Calculated properties

Task: estimate the PBEsol+SOC result for cubic CuNiCo₄ in F4̄3m.
Answer: net magnetization 1.25 μ_B/atom

Task: estimate the HSEsol result for Ti3Zr in Cmmm (on the lattice of Sc3Zr).
Answer: net magnetization 0.79 μ_B/atom